near-interface N_O plus H in an a-HfO₂/a-In₃GaZn₂O₈ stack, 2.6 Å deep in a-In₃GaZn₂O₈, measured from interface 1 | r²SCAN (remark: one site in one model; includes a wider rearrangement of the stack; its depth differs with its charge; the passivant doesn't stay bonded at the defect; a nearby site is lower; a lower state of another sort isn't counted; not checked against measurements) | binding energy (positive if bound) relative to interstitial H 6.3 Å into the amorphous In3GaZn2O8 (Fermi level at the VBM of amorphous In3GaZn2O8) -0.62 eV | binding energy (positive if bound) relative to interstitial H 6.3 Å into the amorphous In3GaZn2O8 (Fermi level at mid-gap of amorphous In3GaZn2O8) -0.21 eV